Calculated properties

InAlPSb (P3m1, no. 156) by PET-MAD-S 1.6 (machine-learned potential) => formation energy per atom -0.3 eV atom⁻¹